Simulation summary

[AMSET without the carriers' screening of phonons (r2SCAN's bands fitted to HSE06's, with spin-orbit coupling)] Ag2MoO4 (Fd-3m), temperature: 900, bands: hse06, carriers: electrons, doping: 19: AMSET-predicted Seebeck coefficient α at 900 K for 10¹⁹ cm⁻³ electron doping = -461 μV K⁻¹, maximum n-type power factor at 900 K (AMSET) = 0.9 μW/(cm K²), maximum n-type power factor along the best axis at 900 K (AMSET) = 0.9 μW/(cm K²), n-type power factor anisotropy at 900 K (AMSET, best-axis peak over worst-axis value at the same doping) = 1.0, maximum figure of merit zT under electron doping at 900 K using an assumed lattice thermal conductivity = 0.08
[the RPA on formation and cohesion (on r2SCAN's orbitals)] Na3IrB (P4/nmm): ΔEf^RPA = -0.09 eV/atom, cohesive energy E_coh from ACFDT-RPA = 3.26 eV/atom